First-principles data

BeSnP2, (110) film, about 10 Å thick (on the ordered crystal's own axes), with Sb for the outermost P | DFT-PBEsol | electron affinity: 4.21 eV